DFT results

Calculations on SnCaSr2Se4 in P2/m, monoclinic (T = 300 K) with r2SCAN+rVV10 yield a lattice thermal conductivity κL in the a direction of 2.2 W m⁻¹ K⁻¹, a lattice thermal conductivity along [010] of 2.6 W m⁻¹ K⁻¹ and a κph ∥ c of 2.3 W m⁻¹ K⁻¹.